When neutral Nb on the Pd site in tetragonal TaNb6Pd (space group I4/mmm) (32 atoms/cell) is calculated with GGA-PBEsol, the DOS within ~0.4 eV of EF is 0.963 states/eV per atom.